Nb₂Mo₅W in I4/mmm by DFT (LDA) (remark: doubtful: it includes the strain energy of another functional's geometry) -> mixing energy relative to NbW₃ and NbMo₃ in the P4/mmm structure -10.95 meV/atom